Calculated properties

crystal, symmetry, case, method, remark, principal ²⁹Si hyperfine value (smallest in size) [MHz], principal ²⁹Si hyperfine value (middle in size) [MHz], principal ²⁹Si hyperfine value (largest in size) [MHz]
diamond cubic Si, Fd-3m, "Au on Si's site next to interstitial C, charge -2, spin 1/2, about Cs symmetry, nucleus: Si with 4 Si at 2.33 to 2.37 Å, 3.29 Å from the atom with the most spin, mean of 2 alike", hybrid DFT (HSE06), the isotropic part lacks core polarization, -63.9, -64.5, -82.4